Computed values

With LDA, we obtain for HfZrSiGe [No. 6] (-2% biaxial strain in the (001) plane) a density of states within about 0.2 eV of the Fermi level of 0.308 states/eV per atom. With r2SCAN, we obtain for Mg [Im-3m] a density of states within about 0.2 eV of the Fermi level of 0.386 states/eV per atom, a mean Fermi velocity of 11.44 10⁵ m/s, an elastic constant C11 of 39.31 GPa, an elastic constant C12 of 39.51 GPa and an elastic constant C44 of 35.96 GPa.